Calculated properties

Task: estimate the ωB97X-D3(BJ) result for the product complex of the gas-phase abstraction MoH2(EtCp)2 + O → MoH(EtCp)2 + OH (2S+1 = 3).
Answer: entropy at 298 K and 1 bar relative to the separated reactants -101.0 J/(mol K), Mo-O distance (additional bond between the two reactants) 1.96 Å, Mo-O Mayer bond order (additional bond between the two reactants) 0.97, total Hirshfeld charge on the first reactant's atoms 0.38 e and net spin population on the first reactant's atoms 1.92

Q: What does DFT-HSE06 give for In on Si's site near the interface of amorphous SiO2 on amorphous InGaZnO4 (model 2) (0.3 Å into the amorphous SiO2 from interface 1, at a site bonded to 4 O, Fermi level at the VBM of amorphous InGaZnO4, against tetragonal In and Si) (remark: one site in one model; a hybrid's energy for a metal is a doubtful reference; not checked against measurements)?
A: The formation energy (charge 0) is 6.48 eV and the formation energy (charge -1) is 7.27 eV.

Task: estimate the DFT-HSE06 result for a N antisite on the B site in c-BN (charge +1, spin 1/2, about C3v symmetry, nucleus: N with 3 B at 1.51 Å, with the most spin).
Answer: principal ¹⁴N hyperfine value (smallest in size) 42.1 MHz, principal ¹⁴N hyperfine value (middle in size) 42.1 MHz, principal ¹⁴N hyperfine value (largest in size) 139 MHz and core-polarization part of the isotropic ¹⁴N hyperfine coupling -31.8 MHz

Task: estimate the harmonic transition-state theory on r2SCAN+rVV10//rev-vdW-DF2 result for the reaction Ru(C2H5)Cp(CO)2* → RuCp(CO)2* + C2H5* on Ru(0001) precovered with 10.1 O per nm² (periodic surface cell of 1.59 square nanometres) (remark: the same calculation in rev-vdW-DF2 missed its lab check on clean surfaces' barriers; may be too fast, as any rise to the separated fragments isn't counted).
Answer: log10 of the forward rate constant in s⁻¹ (200 °C) 1.6, log10 of the forward rate constant in s⁻¹ (300 °C) 3.8 and log10 of the forward rate constant in s⁻¹ (400 °C) 5.4